First-principles data

| Formula | Symmetry | Method | Computed Eg^dir [eV] |
|---|---|---|---|
| CaGa2As2 | R-3m | HSE | 0.46 |
| Cs2CdTe2 | Ibam | HSE | 2.76 |